| Crystal | Space group | Functional | Remark | Magnetic moment [μB/atom] |
|---|---|---|---|---|
| KY2CuS4 | Cmcm | r2SCAN+rVV10 | - | 0.00 |
| LiSi | I41/a | r²SCAN | - | 0.00 |
| CaCo3O(PO4)3 | P21/m | r2SCAN+U | - | 0.00 |
| Ba8La15RhO32 | R-3m | HSE06 | - | 0.00 |
| La6Pd13Zn4 | Im-3m | r²SCAN | - | 0.00 |
| Ca3MgPt8 | R-3m | r²SCAN | - | 0.00 |
| Mn3Nb6O11 | P-3m1 | HSE06 | - | 0.00 |
| Mn31InN32 | I4/mmm | r²SCAN | - | 0.07 |
| K2Sn2Se3 | I213 | r2SCAN+rVV10 | - | 0.00 |
| Pb15TiO17 | Pmm2 | r2SCAN+rVV10 | - | 0.00 |
| TaNbO4 | C2/m | HSE06 | - | 0.00 |
| GdZnGaGe2 | P3m1 | r²SCAN | the magnetic order is undecided | 1.40 |
| Sc3Ge | P42/n | r2SCAN+rVV10 | the magnetic order is undecided | 0.36 |
| BaHo2Te4 | Pnma | r2SCAN+rVV10 | 4f moments left out | 0.00 |
| NaDyO2 | C2/c | r²SCAN | 4f moments left out | 0.00 |
| Ba8CoNb7O28 | Cm | r²SCAN | the magnetic order is undecided | 0.09 |
| RaSrTi2O6 | P4/mmm | HSE06 | - | 0.00 |
| La2Pd4Al3 | Cmce | r²SCAN | - | 0.00 |
| KCuSn3 | I4mm | r²SCAN | - | 0.00 |
| tetragonal Na3PS4 | P-421c | r²SCAN | - | 0.00 |
| Zr3Ga | Pm-3m | PBEsol | - | 0.00 |
| BaCaTi2O6 | I4mm | r²SCAN | - | 0.00 |
| L21 Mn2VSi | - | r²SCAN | - | 0.25 |
| TiV3 | Immm | r²SCAN | - | 0.00 |